Simulation summary

Within r²SCAN, WRu4Al3 (I4/mmm) (-0.75% uniaxial strain along [100]) is found to have a N(E) within ~0.2 eV of E_F of 0.295 states/eV per atom and a σ (uniaxial, tension positive) of -2.666 GPa. Within optB88-vdW, HfRu2In (Immm) is found to have a N(E) within ~0.4 eV of E_F of 0.948 states/eV per atom. BaCaMg4Sb2Bi2 (Cm) was studied in PET-OMAD-S (machine-learned potential), where its bulk modulus B_0 equals 36 GPa. Within SOGGA11, Fe6In5Pb (Immm) is found to have a mean atomic volume of 19.3 Å3/atom. Within HSE06+D3, S4VY (P-1) (at 3 GPa) is found to have a calculated minimum direct band gap of 2.316 eV. Al3P2As (Imm2) (at 2 GPa) was studied in PET-OMat-S (machine-learned potential), where its isotropic average of the lattice thermal conductivity tensor at 300 K equals 43.35 W/(m·K) and its directionally averaged lattice thermal conductivity at 300 K without isotope scattering equals 43.35 W/(m·K). CsCaCl3 (P4/mbm) was studied in PBEsol, where its density equals 3.031 g/cm3, its mean NN distance equals 2.873 Å, its lattice parameter along the a axis equals 7.556 Å, its lattice parameter c equals 5.360 Å and its mean distance d_avg of the 6 nearest atoms from the Ca site equals 2.679 Å. Experiment gives CsCaCl3 (Pm-3m) a density of 2.9 g/cm³. Within PBEsol, AsBaHHg (P4/nmm) is found to have a N(E) within ~0.2 eV of E_F of 0.136 states/eV per atom, a G_H of 18.45 GPa, a VRH Young's modulus of 48.15 GPa, a stiffness matrix element C11 of 89.09 GPa, a stiffness matrix element C12 of 25.28 GPa and a stiffness matrix element C13 of 33.95 GPa. Within HSE06, Ruddlesden-Popper dibarium stannate (+3% shear strain between [001] and [100]) (remark: without LO-TO splitting) is found to have a top zone-centre optical mode of 607 cm⁻¹. Within PBEsol, alpha-strontium metasilicate (+1.6% biaxial strain in the (100) plane) is found to have a strain energy per atom of 3.538 meV per atom and a mean in-plane normal stress in the tension-positive convention of 2.347 GPa. Within vdW-DF2, Mo2TaW3 (P4/mmm) is found to have a N(E) within ~0.2 eV of E_F of 0.492 states/eV per atom. Within PBEsol, Ag2S4TiZn (I-4) is found to have a hole eff. mass (directional harmonic avg.) of 0.959 m_0, a G_H of 14.01 GPa, a VRH Young's modulus of 39.48 GPa, a stiffness matrix element C11 of 86.93 GPa and a stiffness matrix element C12 of 65.91 GPa. HfS6Se2Sn3 (R-3m) was studied in r²SCAN, where its frequency of the lowest Γ-point optical mode (negative values denote imaginary frequencies) equals 42.22 cm⁻¹, its isotropic average of the lattice thermal conductivity tensor at 300 K equals 3.401 W/(m·K), its c-axis lattice thermal conductivity at 300 K equals 4.272 W/(m·K) and its directionally averaged lattice thermal conductivity at 300 K without isotope scattering equals 3.431 W/(m·K). Within optPBE-vdW, CaMg2O8P2 (P-3) is found to have an E_form of -2.90 eV atom⁻¹. Within PBEsol, Al3AsPSb (C2221) is found to have a mean atomic volume of 23.9 Å3/atom. BaHfO8P2 (C2/m) (-0.75% uniaxial strain along [001]) was studied in PBEsol, where its calculated minimum direct band gap equals 5.033 eV. Ag4S3Se3Zr2 (Cm) was studied in PBEsol, where its density equals 6.028 g/cm3, its mean NN distance equals 2.483 Å, its lattice parameter along the a axis equals 19.32 Å, its unit cell dimension b equals 3.871 Å, its lattice parameter c equals 6.976 Å and its β (conventional cell) equals 90.07 degrees. Within r2SCAN+D4, CuIO6Sr (P312) is found to have a maximum site-projected spin moment of 1.020 μ_B. Within r²SCAN, Al4As4SZn (R3m) is found to have a lattice parameter along the a axis of 3.987 Å, a lattice parameter c of 48.57 Å, a density of 3.763 g/cm3, a mean NN distance of 2.402 Å, a shortest bond length from Al to its first coordination sphere of 2.284 Å and a maximum first-shell bond length around aluminum of 2.471 Å. Au2CuSbSe4 (I-42m) (at 2 GPa) was studied in r2SCAN+SOC, where its mean atomic volume equals 24.7 Å3/atom. HfNbTi2C4 (Cmmm) was studied in HSE03, where its N(E) within ~0.2 eV of E_F equals 0.185 states/eV per atom. Within PBEsol, MgBe2SeS2 (Cc) (remark: without LO-TO splitting) is found to have a top zone-centre optical mode of 561 cm⁻¹. Within r²SCAN, BaFNaS (P4/nmm) is found to have a lattice parameter along the a axis of 4.317 Å, a lattice parameter c of 9.683 Å, a density of 3.889 g/cm3 and a mean NN distance of 2.701 Å. Within r2SCAN+rVV10, Hf2Ti2Ru (R-3m) is found to have a mean atomic volume of 17.8 Å3/atom. Within HSE06, AgCuGa4 (P4/mmm) is found to have an E_form of -0.01 eV atom⁻¹. MoNb2Zn (P4/mmm) was studied in MS0, where its N(E) within ~0.2 eV of E_F equals 0.479 states/eV per atom. BaCaZnAs2 (Cmc21) was studied in HSE06, where its calculated band gap E_g equals 1.12 eV. Within BEEF-vdW, ZrTiV10 (C2/m) is found to have a mean atomic volume of 14.6 Å3/atom. Within HISS+SOC, As2Ga5N2P (Cm) is found to have a calculated band gap E_g of 1.32 eV. AuNi2Zn (Cmmm) was studied in PBEsol, where its E_form equals -0.09 eV atom⁻¹. Within PBEsol, RbLi2InBr5Cl (P1) (at 1 GPa) is found to have a frequency of the lowest Γ-point optical mode (negative values denote imaginary frequencies) of 42.86 cm⁻¹, a mean high-frequency relative permittivity of 3.174 and a n_∞ (orientational average) of 1.782. alpha-anhydrous magnesium sulfate (at 7.5 GPa) was studied in LDA, where its Θ_D (elastic) equals 700.5 K.